La3SnI3 in I4132, element: Sn by r2SCAN+rVV10, calibrated → IS (119Sn) 1.96 mm/s